Simulation summary

## beta-tin Si (110) surface, film 21.9 angstroms in thickness
WC results
work function Φ: 4.8 eV
measured: Si (Fd-3m): work function 4.7 eV (single crystal, (110) face, clean reconstructed surface)